Simulation summary

With Boltzmann transport with scattering in proportion to the density of states (r2SCAN's bands fitted to HSE06's, with spin-orbit coupling), we obtain for Ba1 Cu2 O2 in #141 (temperature: 300, bands: hse06, doping: 20) a S (n-type, 10²⁰ cm⁻³, 300 K, τ ∝ 1/DOS) of -39 uV/K and a Seebeck coefficient at 300 K and a hole concentration of 10²⁰ cm⁻³ (scattering rate proportional to the DOS) of 128 uV/K.